Simulation summary

- 6H-SiC: r²SCAN (remark: doubtful: it includes the strain energy of another functional's geometry) energy relative to the R3m structure -0.24 meV/atom